Simulation summary

compound & symmetry & case & theory & result \\
\hline
UPtIn(10$\bar{1}$0) surface & P$\bar{6}$2m & 12.6 Å slab & DFT (PBEsol) & avg. NN distance r$_{NN}$ 2.789 Å; distance between the top and bottom atomic planes of the slab 10.94 Å; shortest interatomic distance 2.738 Å \\
Mg$_4$YPt$_2$(001) surface & P4$_2$/mnm & 4.4 Å slab & DFT (r2SCAN) & avg. NN distance r$_{NN}$ 2.631 Å; distance between the top and bottom atomic planes of the slab 2.706 Å; shortest interatomic distance 2.585 Å \\
Pt3Au2 & - & (0001) film, about 12 Å thick ({111} on the underlying cubic axes), with Cu for the outermost Pt & DFT (PBEsol) & avg. NN distance r$_{NN}$ 2.667 Å \\
Mg$_5$Sb(100) surface & Cmmm & 6.6 Å slab & DFT (r2SCAN) & avg. NN distance r$_{NN}$ 3.105 Å; distance between the top and bottom atomic planes of the slab 4.522 Å; shortest interatomic distance 3.084 Å \\
Ag$_2$GaAl$_4$(11$\bar{2}$0) surface & R$\bar{3}$m & 6.0 Å slab & DFT (r2SCAN) & avg. NN distance r$_{NN}$ 2.661 Å; distance between the top and bottom atomic planes of the slab 4.386 Å; shortest interatomic distance 2.623 Å \\
ScZrGa$_4$(010) surface & Imm2 & 13.1 Å slab & DFT (r2SCAN) & avg. NN distance r$_{NN}$ 2.615 Å; distance between the top and bottom atomic planes of the slab 12.58 Å; shortest interatomic distance 2.469 Å \\
SrRh$_2$Sn$_2$(100) surface & P4/nmm & 4.5 Å slab & DFT (r2SCAN) & avg. NN distance r$_{NN}$ 2.700 Å; distance between the top and bottom atomic planes of the slab 3.279 Å; shortest interatomic distance 2.607 Å \\
W$_2$Co$_3$Ni$_3$(10$\bar{1}$0) surface & R32 & 3.9 Å slab & DFT (r2SCAN) & avg. NN distance r$_{NN}$ 2.378 Å; distance between the top and bottom atomic planes of the slab 2.813 Å; shortest interatomic distance 2.351 Å \\